DFT results

1. a single Cu adatom at an A step (with a square microfacet) of Ru(0001): PBEsol (remark: the same calculation in r2SCAN+rVV10 missed its lab check on barriers) upper-terrace diffusion barrier (hopping) 0.125 eV, E_d for hopping along the lower side of the step edge 0.550 eV, step-descent barrier by hopping, from the upper step edge 0.441 eV, ES barrier for descent by hopping, E_saddle(step) − E_saddle(terrace) 0.385 eV
2. single molybdenum adatom at an A-type step, with its square microfacet, on Cu(111): PBEsol (remark: the same calculation in r2SCAN+rVV10 missed its lab check on barriers; the adatom is metastable, as it's lower once it enters or rearranges the surface) upper-terrace diffusion barrier (hopping) 0.050 eV, E_d for hopping along the lower side of the step edge 0.328 eV, step-descent barrier by hopping, from the upper step edge 0.765 eV, ES barrier for descent by hopping, E_saddle(step) − E_saddle(terrace) 0.743 eV, E_ex for descent of the step (from the upper edge) 0.179 eV, E_ES (exchange), descent saddle relative to terrace saddle 0.157 eV
3. single Ir adatom at a B-type step on Ir(111) with 50% Ta in the edge row, at every other site: PBEsol (remark: the same calculation in r2SCAN+rVV10 missed its lab check on barriers; the added element's arrangement is assumed) upper-terrace diffusion barrier (hopping) 0.468 eV, E_d for hopping along the lower side of the step edge 1.136 eV, step-descent barrier by hopping, from the upper step edge 0.487 eV, ES barrier for descent by hopping, E_saddle(step) − E_saddle(terrace) -0.602 eV, E_ex for descent of the step (from the upper edge) 0.408 eV, E_ES (exchange), descent saddle relative to terrace saddle -0.682 eV
4. single Rh adatom at an Ni-substituted A-type step of Rh(111), with every second edge atom replaced by Ni: r2SCAN+rVV10 (remark: this method missed its lab check on barriers; the slab's magnetism may be an artefact; the added element's arrangement is assumed) upper-terrace diffusion barrier (hopping) 0.160 eV, E_d for hopping along the lower side of the step edge 0.806 eV, step-descent barrier by hopping, from the upper step edge 0.691 eV, ES barrier for descent by hopping, E_saddle(step) − E_saddle(terrace) 0.513 eV, E_ex for descent of the step (from the upper edge) 0.180 eV, E_ES (exchange), descent saddle relative to terrace saddle 0.003 eV